First-principles data

Mg3Cd3S4Te2 (Pm), neutral Cd-on-Mg antisite (site 1 of 3), 48-atom cell, from the pure elements / LDA / defect formation enthalpy ΔHf: 1.52 eV
AlB2-type vanadium diboride / BEEF-vdW / DOS near EF (about ±0.4 eV): 0.409 states/eV per atom